Relaxed structures from a DFT study of Ga on Al's site near the interface of amorphous Al2O3 on amorphous In3GaZn2O8

They can include metastable forms and reference structures, such as a clean host or a free molecule. Learned potentials proposed many of the starting structures, and made any amorphous part.

A periodic cell (Al51Ga11In30O158Zn20, charge -1, net moment 1 μB), relaxed in r2SCAN:
270
Lattice="11 0 0 0 11 0 0 0 26.1985" pbc="T T T"
O 7.546 9.483 0.233
O 0.339 10.087 0.194
In 8.225 3.529 0.395
O 5.532 7.172 0.6
In 2.563 3.728 0.66
Zn 3.601 0.338 0.77
Zn 6.956 0.251 0.813
O 9.269 5.177 0.969
Ga 5.727 5.282 1.041
O 5.97 3.19 1.135
In 3.457 7.461 1.098
In 9.399 9.111 1.089
O 1.309 7.76 1.153
O 3.856 5.22 1.414
In 0.116 6.037 1.457
O 9.154 2.247 1.706
Zn 0.027 2.411 1.66
O 3.275 9.677 1.731
O 3.29 2.029 1.911
Zn 1.336 9.732 1.962
O 1.031 3.979 2.268
O 5.858 0.122 2.411
O 9.458 7.484 2.407
O 0.858 0.782 2.579
O 8.86 10.525 2.569
O 6.549 5.638 2.726
Zn 8.478 5.719 2.687
In 5.336 2.125 2.793
O 3.926 7.263 3.158
Zn 4.128 5.197 3.422
Ga 10.319 0.077 3.546
Ga 2.342 1.531 3.48
Zn 8.862 2.735 3.54
O 0.579 6.511 3.622
O 0.247 9.43 3.64
In 4.283 9.449 3.573
O 7.159 1.968 3.945
O 9.446 4.514 4.004
Ga 10.2 7.732 4.132
In 7.264 10.702 4.149
O 4.721 3.535 4.196
O 6.168 8.916 4.172
O 3.566 0.371 4.27
In 0.653 4.427 4.325
Zn 2.32 7.124 4.317
O 10.047 1.521 4.605
In 6.435 6.885 4.571
O 2.658 5.287 4.823
O 1.781 2.576 4.89
O 8.554 7.138 5.022
O 2.962 8.72 5.234
Zn 1.192 9.487 5.386
In 6.316 2.882 5.636
O 8.872 10.17 5.554
O 6.857 4.998 5.678
O 10.865 8.094 5.912
O 6.347 0.478 5.987
Zn 4.313 0.495 6.053
In 8.965 4.999 6.064
In 3.151 3.903 6.205
O 0.114 4.84 6.314
O 5.175 6.945 6.275
In 9.166 1.051 6.476
Zn 1.196 1.585 6.529
O 4.515 2.373 6.61
O 8.143 2.959 6.749
In 8.891 8.42 6.859
O 1.209 10.654 6.874
Zn 0.396 6.563 7.086
In 3.896 8.255 7.149
Zn 5.879 5.494 7.324
O 10.633 1.959 7.533
O 4.298 10.306 7.631
O 2.127 2.849 7.742
O 9.374 6.432 7.665
O 1.796 7.754 7.893
O 7.18 8.748 8.012
In 6.434 10.761 8.012
O 4.184 4.721 8.075
Ga 0.943 9.468 8.228
O 8.362 0.56 8.384
In 4.003 2.549 8.702
O 10.185 9.156 8.807
O 5.951 1.716 8.912
In 7.791 2.776 8.855
O 6.842 4.825 8.922
In 0.385 3.031 9.097
Zn 8.648 5.605 9.259
O 4.38 8.034 9.273
O 9.457 3.859 9.722
Zn 2.297 7.491 9.835
In 6.578 8.176 9.948
O 1.811 9.663 9.859
In 3.945 10.124 9.876
O 3.237 1.102 10.019
In 4.843 5.207 10.052
In 9.266 0.062 10.176
O 6.067 10.227 10.223
O 10.829 1.373 10.42
O 1.824 3.732 10.413
O 8.523 7.193 10.437
Ga 10.177 8.046 10.354
Zn 1.466 0.442 10.672
O 4.641 3.252 10.724
O 0.551 6.901 10.654
Zn 5.969 1.645 10.92
O 7.959 1.675 10.886
O 3.217 6.291 11.078
O 6.038 6.477 11.187
O 9.878 9.508 11.539
Ga 3.006 2.725 11.554
In 9.277 2.937 11.846
In 1.438 5.293 11.871
O 3.739 9.529 12.009
Zn 7.891 6.358 12.156
O 2.101 1.273 12.334
In 4.5 7.475 12.297
O 10.838 4.027 12.491
O 5.301 1.233 12.683
O 8.005 4.515 12.662
O 6.266 8.581 12.667
Zn 5.537 10.352 12.735
O 2.893 4.042 12.857
O 10.02 1.399 13.32
Ga 9.929 8.94 13.306
O 8.71 7.539 13.526
Ga 0.841 1.433 13.616
In 2.457 9.467 13.632
O 0.63 8.36 13.748
O 3.404 7.533 14.003
O 0.947 5.636 14.093
Ga 5.889 2.017 14.208
Al 10.974 4.208 14.221
O 5.668 3.87 14.253
Al 7.491 4.181 14.306
Zn 3.835 4.465 14.366
O 7.694 2.395 14.506
In 7.143 8.534 14.567
O 1.3 10.93 14.578
O 6.354 10.478 14.662
O 0.942 2.853 14.773
O 9.398 9.905 14.825
Al 0.76 7.088 14.974
In 9.16 1.066 15.225
O 9.498 4.439 15.204
O 7.289 5.662 15.38
O 3.081 9.397 15.715
Al 3.646 7.647 15.84
O 5.241 1.567 15.941
O 4.043 5.77 15.884
O 10.218 7.249 15.885
O 5.626 7.68 15.92
Al 8.961 5.988 15.998
O 1.934 6.919 16.248
Al 6.15 0.066 16.288
O 3.008 3.53 16.292
Al 9.765 8.955 16.316
Al 1.825 10.52 16.259
Al 5.757 5.853 16.386
Al 1.242 2.638 16.54
O 8.081 8.435 16.624
O 10.402 2.046 16.727
Al 2.375 5.206 16.676
O 7.836 0.382 16.796
O 2.081 1.132 16.872
O 0.285 9.726 16.933
Al 4.532 2.869 16.956
O 0.653 4.341 17.024
O 5.714 4.188 17.229
Al 9.77 3.626 17.297
O 5.496 9.85 17.384
Al 6.525 8.276 17.478
O 8.878 5.209 17.597
O 8.029 2.908 17.775
O 3.866 7.761 17.858
O 6.589 6.422 17.961
Al 7.246 4.466 18.111
O 2.587 10.26 18.225
Al 7.906 1.258 18.326
Al 4.085 9.415 18.335
O 2.545 5.322 18.433
O 4.191 2.042 18.455
Al 2.532 1.139 18.707
Al 0.827 9.643 18.669
O 1.425 2.597 18.754
Al 2.694 6.984 18.926
Al 1.087 4.401 19.048
O 10.191 3.528 19.131
O 6.456 0.643 19.153
O 1.312 8.023 19.154
O 6.803 8.574 19.235
O 10.135 9.131 19.266
O 9.306 0.921 19.359
O 0.032 5.791 19.439
O 0.774 0.243 19.532
Al 10.865 1.887 19.484
Al 7.184 6.841 19.682
O 7.461 4.765 19.864
Al 9.411 5.07 19.891
Al 10.637 7.473 19.894
Al 5.054 1.579 19.963
O 8.897 6.843 20.005
O 4.511 9.399 20.129
Al 6.356 10.031 20.274
Al 9.454 10.392 20.255
O 3.318 0.919 20.407
O 3.41 6.821 20.531
O 1.829 4.335 20.861
O 5.904 6.433 20.863
O 5.879 2.871 20.958
O 7.945 10.247 21.059
O 0.417 1.946 21.234
Al 6.1 4.675 21.304
Al 4.798 7.806 21.289
Al 0.93 0.235 21.443
O 5.541 0.4 21.371
O 2.042 9.855 21.525
Al 3.762 10.512 21.475
O 9.782 4.681 21.593
Al 2.911 5.531 21.615
O 0.102 7.482 21.611
O 10.386 10.452 21.728
O 6.141 8.823 21.959
Al 1.354 3.128 22.055
O 4.327 4.609 22.19
Al 6.47 1.709 22.291
Al 1.663 8.193 22.375
Al 0.062 5.8 22.489
O 3.594 8.314 22.573
Al 7.526 9.606 22.648
O 8.137 2.296 22.654
O 7.143 4.873 22.813
O 1.85 6.347 22.764
Al 8.771 4.094 22.924
O 2.733 2.449 22.993
O 0.611 4.111 23.265
O 3.951 10.943 23.282
O 0.991 0.459 23.412
Al 10.424 10.036 23.425
Al 4.112 3.437 23.506
O 8.948 8.935 23.463
O 6.992 0.107 23.555
O 5.556 2.417 23.673
O 9.795 5.926 23.757
O 0.715 8.84 23.85
Al 2.623 0.893 23.87
O 4.963 6.447 24.055
Al 8.508 1.522 24.244
Al 6.513 5.777 24.225
Al 4.098 7.915 24.203
Al 5.377 10.808 24.343
Al 9.206 7.411 24.413
O 9.81 0.356 24.559
O 9.262 3.367 24.561
O 7.509 7.136 24.826
O 5.343 9.105 24.806
Ga 0.029 3.947 24.983
O 3.978 3.399 25.288
O 2.772 8.05 25.335
Al 0.509 0.629 25.37
O 2.331 0.632 25.544
O 7.427 1.79 25.639
Al 5.649 2.585 25.584
O 6.559 4.624 25.567
Al 0.98 8.427 25.619
O 5.154 0.772 25.815
O 10.223 7.8 25.788
Al 6.508 8.228 25.824
O 0.454 2.343 25.91
O 1.089 5.05 25.984

A periodic cell (Al51Ga11In30O158Zn20), relaxed in r2SCAN:
270
Lattice="11 0 0 0 11 0 0 0 26.1985" pbc="T T T"
O 0.359 10.115 0.21
O 7.548 9.479 0.254
In 8.254 3.523 0.374
In 2.558 3.738 0.642
O 5.555 7.163 0.614
Zn 6.933 0.239 0.819
Zn 3.598 0.353 0.775
O 9.286 5.174 0.977
Ga 5.739 5.273 1.048
O 5.979 3.195 1.147
In 3.481 7.464 1.102
In 9.407 9.137 1.103
O 1.338 7.781 1.174
O 3.864 5.22 1.42
In 0.122 6.069 1.45
Zn 0.036 2.445 1.645
O 9.166 2.255 1.713
O 3.29 9.692 1.741
O 3.303 2.046 1.919
Zn 1.351 9.749 1.965
O 1.046 3.995 2.278
O 5.86 0.123 2.439
O 9.461 7.496 2.417
O 0.869 0.809 2.579
O 8.865 10.538 2.588
O 6.558 5.641 2.742
Zn 8.486 5.723 2.68
In 5.344 2.134 2.799
O 3.952 7.271 3.166
Zn 4.121 5.193 3.417
Ga 10.337 0.108 3.531
Ga 2.35 1.556 3.479
Zn 8.868 2.75 3.538
O 0.588 6.531 3.629
O 0.253 9.454 3.642
In 4.301 9.471 3.57
O 7.167 1.981 3.95
O 9.452 4.526 4.011
Ga 10.203 7.748 4.135
O 4.723 3.541 4.207
O 6.172 8.93 4.202
In 7.276 10.713 4.16
O 3.56 0.385 4.279
In 0.66 4.447 4.323
Zn 2.334 7.138 4.301
O 10.049 1.53 4.611
In 6.435 6.893 4.566
O 2.668 5.304 4.832
O 1.785 2.593 4.893
O 8.554 7.151 5.029
O 2.969 8.733 5.228
Zn 1.2 9.501 5.38
In 6.324 2.892 5.638
O 8.863 10.18 5.577
O 6.864 5.008 5.682
O 10.864 8.114 5.912
O 6.35 0.496 5.988
Zn 4.317 0.513 6.052
In 8.971 5.014 6.063
In 3.159 3.907 6.2
O 0.12 4.858 6.311
O 5.178 6.949 6.272
In 9.176 1.062 6.48
Zn 1.196 1.602 6.526
O 4.526 2.387 6.617
O 8.147 2.968 6.751
In 8.892 8.427 6.861
O 1.209 10.67 6.865
Zn 0.403 6.581 7.075
In 3.906 8.269 7.134
Zn 5.881 5.499 7.322
O 10.636 1.985 7.529
O 4.305 10.315 7.618
O 2.136 2.857 7.736
O 9.38 6.442 7.664
O 1.805 7.771 7.875
O 7.18 8.752 8.009
In 6.44 10.769 8.005
O 4.188 4.734 8.076
Ga 0.951 9.482 8.218
O 8.371 0.56 8.381
In 4.007 2.561 8.706
O 10.193 9.169 8.793
O 5.96 1.726 8.909
In 7.795 2.783 8.854
O 6.846 4.834 8.917
In 0.396 3.037 9.103
Zn 8.654 5.609 9.258
O 4.384 8.048 9.253
O 9.46 3.861 9.706
Zn 2.303 7.51 9.82
O 1.821 9.668 9.846
In 6.58 8.189 9.945
In 3.957 10.127 9.871
O 3.259 1.098 10.007
In 4.846 5.212 10.054
In 9.287 0.077 10.164
O 6.079 10.236 10.197
Ga 10.178 8.059 10.34
O 10.859 1.365 10.396
O 1.854 3.748 10.392
O 8.523 7.21 10.416
O 0.55 6.911 10.618
Zn 1.497 0.449 10.672
O 4.649 3.258 10.72
Zn 5.974 1.633 10.915
O 7.97 1.671 10.87
O 3.223 6.313 11.06
O 6.035 6.5 11.163
O 9.87 9.524 11.516
Ga 3.017 2.751 11.565
In 9.259 2.945 11.848
In 1.447 5.314 11.848
O 3.739 9.544 12.004
Zn 7.897 6.377 12.141
O 2.111 1.299 12.327
In 4.501 7.489 12.295
O 10.86 4.012 12.429
O 7.973 4.523 12.594
O 5.311 1.246 12.679
O 6.263 8.593 12.653
O 2.909 4.08 12.85
Zn 5.524 10.363 12.777
O 10.021 1.403 13.299
Ga 9.927 8.971 13.294
O 8.708 7.568 13.492
Ga 0.84 1.448 13.605
In 2.461 9.48 13.637
O 0.629 8.385 13.722
O 0.923 5.667 14.026
O 3.408 7.543 13.999
Ga 5.892 2.062 14.195
O 5.687 3.908 14.235
Al 10.965 4.229 14.157
Al 7.536 4.216 14.277
Zn 3.853 4.499 14.362
O 7.703 2.416 14.468
In 7.137 8.52 14.566
O 1.309 10.954 14.574
O 0.929 2.884 14.746
O 6.348 10.465 14.661
O 9.406 9.926 14.815
Al 0.754 7.101 14.942
O 9.448 4.499 15.034
In 9.147 1.082 15.211
O 7.281 5.708 15.345
O 3.068 9.402 15.713
Al 3.642 7.652 15.844
O 5.241 1.583 15.919
O 4.046 5.78 15.891
Al 8.97 5.98 15.948
O 10.211 7.261 15.854
O 5.621 7.694 15.926
O 1.923 6.909 16.218
Al 6.142 0.075 16.278
O 3.001 3.539 16.286
Al 9.764 8.966 16.304
Al 1.818 10.533 16.264
Al 5.767 5.864 16.378
Al 1.225 2.655 16.509
O 8.078 8.469 16.616
O 10.386 2.07 16.701
Al 2.371 5.212 16.681
O 7.824 0.404 16.787
O 2.056 1.151 16.876
Al 4.533 2.88 16.947
O 0.281 9.732 16.936
O 0.636 4.337 17.036
O 5.729 4.193 17.214
Al 9.772 3.599 17.388
O 5.493 9.864 17.385
O 8.882 5.181 17.531
Al 6.531 8.291 17.478
O 8.032 2.9 17.821
O 3.855 7.772 17.854
O 6.607 6.426 17.957
Al 7.255 4.472 18.107
O 2.584 10.271 18.219
Al 7.907 1.244 18.339
Al 4.084 9.425 18.34
O 4.196 2.045 18.445
O 2.541 5.33 18.435
Al 2.531 1.149 18.707
Al 0.825 9.643 18.674
O 1.419 2.598 18.79
Al 2.703 6.989 18.937
Al 1.102 4.401 19.073
O 6.459 0.632 19.168
O 10.183 3.522 19.188
O 1.316 8.022 19.16
O 6.811 8.576 19.237
O 10.142 9.125 19.282
O 9.315 0.912 19.366
Al 10.874 1.88 19.527
O 0.032 5.778 19.469
O 0.778 0.237 19.556
Al 7.195 6.845 19.68
O 7.479 4.769 19.865
Al 10.649 7.47 19.912
Al 5.055 1.576 19.956
Al 9.416 5.071 19.957
O 8.906 6.842 20.023
O 4.517 9.398 20.135
Al 6.366 10.027 20.285
Al 9.464 10.387 20.27
O 3.332 0.915 20.401
O 3.425 6.82 20.535
O 1.851 4.334 20.871
O 5.917 6.434 20.866
O 5.881 2.871 20.954
O 7.955 10.245 21.074
O 0.424 1.941 21.268
Al 6.102 4.678 21.305
Al 4.81 7.808 21.292
O 5.544 0.397 21.386
Al 0.936 0.228 21.463
O 2.056 9.858 21.548
Al 3.773 10.512 21.484
Al 2.929 5.534 21.625
O 0.121 7.475 21.629
O 9.774 4.692 21.658
O 10.393 10.446 21.748
O 6.154 8.821 21.966
Al 1.383 3.124 22.066
O 4.345 4.611 22.2
Al 6.454 1.708 22.28
Al 1.68 8.192 22.392
Al 0.099 5.802 22.531
O 8.134 2.244 22.644
O 3.614 8.313 22.581
Al 7.545 9.589 22.659
O 7.153 4.848 22.817
O 1.885 6.355 22.781
Al 8.738 3.991 22.901
O 2.761 2.434 22.991
O 0.662 4.115 23.273
O 3.962 10.935 23.302
O 0.997 0.455 23.438
Al 10.442 10.032 23.446
Al 4.127 3.434 23.512
O 8.967 8.926 23.484
O 7.018 0.09 23.587
O 5.571 2.411 23.681
Al 2.635 0.89 23.882
O 9.933 5.95 23.868
O 0.731 8.837 23.871
O 4.993 6.445 24.074
Al 8.466 1.448 24.243
Al 6.541 5.766 24.231
Al 4.117 7.908 24.208
Al 5.388 10.797 24.357
O 9.254 3.366 24.546
Al 9.249 7.416 24.451
O 9.813 0.346 24.579
O 7.545 7.119 24.84
O 5.364 9.095 24.816
Ga 0.002 4.026 24.967
O 3.992 3.403 25.294
O 2.797 8.061 25.35
Al 0.51 0.667 25.375
O 2.334 0.676 25.562
Al 5.66 2.588 25.595
O 6.577 4.614 25.576
Al 1.004 8.448 25.638
O 7.43 1.781 25.655
O 5.163 0.766 25.83
O 10.242 7.83 25.839
Al 6.53 8.212 25.828
O 0.451 2.392 25.9
O 1.099 5.08 25.996

A periodic cell (Al51Ga11In30O158Zn20), relaxed in HSE06:
270
Lattice="11 0 0 0 11 0 0 0 26.1985" pbc="T T T"
O 7.542 9.468 0.247
O 0.33 10.07 0.208
In 8.243 3.519 0.391
O 5.533 7.19 0.613
In 2.598 3.733 0.682
Zn 6.929 0.227 0.8
Zn 3.599 0.33 0.767
O 9.286 5.146 1.014
Ga 5.748 5.309 1.046
O 5.996 3.187 1.132
In 3.464 7.464 1.095
O 1.315 7.732 1.145
In 9.386 9.091 1.086
O 3.883 5.217 1.425
In 0.122 6.022 1.445
Zn 0.049 2.403 1.645
O 9.174 2.253 1.711
O 3.277 9.671 1.75
O 3.31 2.02 1.926
Zn 1.337 9.716 1.956
O 1.059 3.96 2.285
O 5.871 0.126 2.431
O 9.479 7.477 2.402
O 0.874 0.781 2.593
O 8.871 10.489 2.591
O 6.554 5.669 2.744
Zn 8.49 5.71 2.709
In 5.373 2.125 2.774
O 3.919 7.261 3.15
Zn 4.135 5.17 3.426
Ga 10.335 0.071 3.525
Ga 2.36 1.524 3.488
Zn 8.88 2.704 3.546
O 0.585 6.492 3.617
O 0.26 9.427 3.646
In 4.27 9.432 3.582
O 7.169 1.953 3.959
O 9.453 4.488 4.024
Ga 10.214 7.725 4.118
O 4.75 3.504 4.179
O 6.147 8.925 4.193
In 7.267 10.694 4.16
O 3.537 0.332 4.296
In 0.663 4.421 4.319
Zn 2.331 7.091 4.305
O 10.043 1.475 4.621
In 6.45 6.899 4.581
O 2.68 5.256 4.841
O 1.785 2.567 4.896
O 8.555 7.139 5.002
O 2.951 8.689 5.237
Zn 1.195 9.476 5.397
In 6.317 2.883 5.62
O 8.833 10.169 5.598
O 6.87 4.994 5.679
O 10.848 8.089 5.899
O 6.359 0.486 6
Zn 4.34 0.501 6.05
In 8.972 4.974 6.059
In 3.122 3.878 6.233
O 0.12 4.852 6.289
O 5.18 6.937 6.263
In 9.16 1.044 6.492
Zn 1.172 1.585 6.536
O 4.526 2.388 6.613
O 8.117 2.944 6.756
In 8.892 8.401 6.838
O 1.168 10.651 6.879
Zn 0.381 6.568 7.072
In 3.901 8.246 7.123
Zn 5.867 5.469 7.31
O 10.603 2.039 7.494
O 9.353 6.406 7.642
O 4.329 10.277 7.603
O 2.132 2.817 7.763
O 1.793 7.753 7.869
O 7.189 8.736 7.971
In 6.453 10.75 8.006
O 4.175 4.708 8.077
Ga 0.938 9.46 8.229
O 8.371 0.553 8.409
In 4.013 2.523 8.703
O 10.19 9.128 8.79
O 5.963 1.709 8.933
In 7.783 2.772 8.854
O 6.824 4.817 8.92
In 0.368 2.997 9.116
O 4.386 8.01 9.217
Zn 8.637 5.587 9.252
O 9.435 3.833 9.722
Zn 2.258 7.506 9.82
O 1.838 9.632 9.838
In 6.559 8.135 9.865
In 3.974 10.081 9.85
O 3.299 1.039 9.974
In 4.8 5.216 10.04
In 9.269 0.094 10.204
O 6.083 10.161 10.175
O 10.896 1.291 10.334
Ga 10.136 8.057 10.344
O 1.786 3.775 10.4
O 8.492 7.191 10.41
O 0.508 6.916 10.642
Zn 1.552 0.434 10.664
O 4.593 3.266 10.71
Zn 5.948 1.651 10.93
O 7.968 1.683 10.896
O 3.19 6.32 11.051
O 5.99 6.51 11.136
O 9.823 9.517 11.523
Ga 2.963 2.829 11.572
In 9.201 2.982 11.892
In 1.39 5.339 11.857
O 3.718 9.534 12.012
Zn 7.84 6.419 12.16
O 2.102 1.357 12.305
In 4.467 7.482 12.289
O 10.828 4.004 12.45
O 7.947 4.559 12.636
O 5.348 1.223 12.694
O 6.209 8.545 12.729
O 2.887 4.149 12.85
Zn 5.508 10.335 12.798
O 10.024 1.419 13.31
Ga 9.904 8.978 13.308
O 8.677 7.597 13.513
Ga 0.845 1.463 13.601
O 0.607 8.398 13.744
In 2.453 9.449 13.654
O 0.861 5.689 14.01
O 3.396 7.532 14.005
Ga 5.903 2.038 14.214
Al 10.948 4.229 14.176
O 5.673 3.882 14.259
Al 7.508 4.216 14.307
Zn 3.842 4.475 14.386
O 7.708 2.419 14.466
In 7.111 8.523 14.601
O 1.35 10.969 14.556
O 0.937 2.895 14.749
O 6.35 10.471 14.684
O 9.413 9.947 14.828
Al 0.73 7.104 14.954
O 9.444 4.489 15.08
In 9.148 1.092 15.216
O 7.272 5.697 15.377
O 3.054 9.388 15.72
O 5.25 1.581 15.938
O 4.04 5.779 15.91
O 10.19 7.268 15.868
Al 3.626 7.64 15.852
O 5.611 7.687 15.948
Al 8.96 5.98 15.971
O 1.909 6.89 16.213
Al 6.15 0.075 16.303
O 3.008 3.54 16.287
Al 9.753 8.977 16.308
Al 1.817 10.538 16.259
Al 5.754 5.865 16.404
Al 1.221 2.656 16.515
O 8.065 8.485 16.623
O 10.383 2.078 16.691
Al 2.369 5.207 16.697
O 7.83 0.42 16.793
O 2.052 1.153 16.876
O 0.28 9.737 16.929
Al 4.536 2.881 16.958
O 0.643 4.337 17.033
O 5.724 4.196 17.232
Al 9.771 3.607 17.375
O 5.489 9.86 17.396
Al 6.523 8.287 17.492
O 8.885 5.191 17.557
O 8.035 2.914 17.82
O 3.836 7.77 17.86
O 6.605 6.426 17.967
Al 7.254 4.481 18.116
O 2.58 10.279 18.215
Al 7.908 1.26 18.341
Al 4.073 9.423 18.337
O 2.531 5.33 18.446
O 4.193 2.051 18.453
Al 2.532 1.154 18.706
Al 0.822 9.649 18.666
O 1.418 2.599 18.785
Al 2.687 6.989 18.945
Al 1.088 4.4 19.074
O 6.458 0.647 19.159
O 10.195 3.527 19.173
O 1.308 8.03 19.158
O 6.791 8.569 19.246
O 10.138 9.131 19.267
O 9.318 0.922 19.36
Al 10.877 1.884 19.524
O 0.029 5.788 19.457
O 0.772 0.237 19.552
Al 7.187 6.839 19.692
O 7.47 4.783 19.869
Al 9.412 5.079 19.93
Al 10.641 7.477 19.902
Al 5.058 1.586 19.963
O 8.902 6.847 20.01
O 4.505 9.407 20.13
Al 6.354 10.034 20.279
Al 9.465 10.394 20.255
O 3.329 0.925 20.399
O 3.415 6.819 20.539
O 1.839 4.339 20.878
O 5.909 6.437 20.88
O 5.879 2.883 20.966
O 7.951 10.248 21.05
O 0.433 1.938 21.261
Al 6.103 4.682 21.325
Al 4.8 7.815 21.288
O 5.547 0.414 21.374
Al 0.933 0.225 21.457
O 2.057 9.861 21.545
Al 3.77 10.526 21.47
O 9.786 4.682 21.616
Al 2.917 5.537 21.634
O 0.111 7.481 21.617
O 10.388 10.447 21.734
O 6.136 8.843 21.952
Al 1.369 3.13 22.067
O 4.329 4.613 22.219
Al 6.474 1.724 22.293
Al 1.668 8.192 22.383
Al 0.067 5.802 22.497
O 3.597 8.297 22.58
Al 7.529 9.614 22.638
O 8.136 2.311 22.673
O 7.143 4.876 22.835
O 1.849 6.349 22.775
O 2.734 2.446 23.018
Al 8.78 4.113 22.956
O 0.62 4.113 23.271
O 3.958 10.947 23.277
O 0.99 0.448 23.425
Al 10.419 10.025 23.425
Al 4.118 3.429 23.524
O 8.943 8.933 23.458
O 7.003 0.11 23.555
O 5.558 2.408 23.686
O 9.787 5.926 23.755
Al 2.624 0.879 23.872
O 0.711 8.835 23.858
O 4.969 6.455 24.097
Al 8.507 1.513 24.243
Al 6.517 5.783 24.242
Al 4.099 7.919 24.209
Al 5.384 10.815 24.328
Al 9.208 7.413 24.405
O 9.809 0.344 24.558
O 9.278 3.366 24.581
O 7.514 7.144 24.828
O 5.344 9.115 24.803
Ga 0.06 3.899 24.982
O 3.993 3.387 25.307
O 2.778 8.056 25.347
Al 0.513 0.6 25.359
O 2.334 0.596 25.542
O 7.434 1.79 25.641
Al 5.661 2.57 25.592
O 6.589 4.655 25.602
Al 0.978 8.421 25.622
O 5.167 0.757 25.82
O 10.219 7.797 25.788
Al 6.502 8.228 25.812
O 0.463 2.305 25.906
O 1.098 4.998 26.01
